Task: estimate the SevenNet-l3i5 (machine-learned potential) result for Fe$_{2}$ScIn$_{3}$S$_{8}$ in R$\bar{3}$m, #166 (+1.5% biaxial strain in the (0001) plane).
Answer: V/N 21.7 Å³/atom